First-principles data

1. orthorhombic Ba3Ti2SnO9 (Pmm2, no. 25): PBEsol electron effective mass 1.42 electron masses
2. monoclinic GeSiN2O (P2_1, no. 4), -2.4% biaxial strain in the (001) plane: PBE electron effective mass 0.44 electron masses
3. zinc-blende GaN: PBE electron effective mass 0.16 electron masses; vs experiment: electron mass 0.15 m_e (zincblende, band edge)
4. orthorhombic ScTaO4 (Cmc2_1, no. 36): r2SCAN (remark: doubtful) electron effective mass 2.11 electron masses
5. rhombohedral Mg3InAlO6 (R3m, no. 160): revPBE electron effective mass 0.37 electron masses
6. HfSn3O8 (I-42m), at 5 GPa: r2SCAN electron effective mass 0.26 electron masses
7. CuSbCl4 (P2/m): vdW-DF2 electron effective mass 0.67 electron masses
8. monoclinic KLaSiS4 (P2_1/m, no. 11), +1.2% biaxial strain in the (001) plane: PBEsol electron effective mass 1.49 electron masses
9. orthorhombic Pb2ZrTiO6 (Pmm2, no. 25): LDA electron effective mass 0.49 electron masses
10. cubic ZrPtGe (F-43m, no. 216): r2SCAN electron effective mass 1.11 electron masses
11. rhombohedral Cd3Zn2S3Se2 (R3m, no. 160), -4.5% uniaxial strain along [1-100]: mBJ electron effective mass 0.22 electron masses
12. Hf4SSe7 (Cm), -1.2% biaxial strain in the (100) plane: LAK (remark: doubtful) electron effective mass 0.45 electron masses